{"formula": "InGaZnO4 (amorphous, low density, 4.75 g/cm³)", "case": "Ga atom (bonded to 4 O; 2.79 Å from the defect) at an O vacancy holding one H (charge +1; as H on metal; the missing O was bonded to 1 In and 2 Ga; nearest metals In at 2.0 Å, Ga at 2.7 Å, Ga at 2.9 Å, Zn at 3.2 Å and Zn at 3.3 Å)", "xc": "DFT-r2SCAN", "remark": "such values missed their lab check; a learned potential made the glass; includes a lasting rearrangement of the glass", "⁷¹Ga NMR quadrupolar coupling parameter C_Q [MHz]": 30.8, "η (EFG)": 0.71}